DFT results

crystal  space group  theory  volume [Å³ per atom]
ScBi3Ru2O9  C2/m  PBEsol  12.8